First-principles data

Mo2Re (space group Fmmm), (100) surface, 7.8 Å film by DFT-PBEsol -> mean distance to the nearest neighbour 2.563 Å, distance between the film's outermost nuclei 6.040 Å, shortest distance between two atoms 2.477 Å
IrWO₄ (space group P2₁/c), (0 0 1) facet, 5.2 Å thick film by DFT-PBE -> mean distance to the nearest neighbour 1.888 Å, distance between the film's outermost nuclei 3.844 Å, shortest distance between two atoms 1.824 Å
rock salt tantalum carbide, (1 1 0) facet, 4.7 Å thick film by DFT-r2SCAN -> mean distance to the nearest neighbour 2.175 Å, distance between the film's outermost nuclei 3.169 Å, shortest distance between two atoms 2.115 Å
AlGaInAs₃ (space group P3m1), (112̄0) facet, 8.3 Å thick film by DFT-PBE -> mean distance to the nearest neighbour 2.499 Å, distance between the film's outermost nuclei 7.177 Å, shortest distance between two atoms 2.453 Å